r2SCAN + transition-state theory with a kT/h prefactor run on SiO₂ on fully strained Si₀.₇₅Ge₀.₂₅(110) (a∥ = a_Si), Si dangling bond (backed by three Si, a centre of the Pb family) near the interface, 0.7 Å into the Si0.75Ge0.25 from interface 2, total charge 0, reaction: Si-H + H2O → Si-OH + H2 (remark: one path at one site in one model; the bonds that change differ from those named; the products have a lower arrangement; not checked against measurements) finished: decadic logarithm of the ZPVE-corrected rate constant of the reverse reaction in s⁻¹ at 125 °C = 0.5, decadic logarithm of the ZPVE-corrected rate constant of the reverse reaction in s⁻¹ at 400 °C = 5.8